1. CrFeO₆Sr₄ [C2/m], +1.6% uniaxial strain along [001]: vdW-DF2 magnetic moment 0.2 μB/atom
2. Co₄Ga₂MgV [P4/mmm]: OFR2 magnetic moment 0.2 μB/atom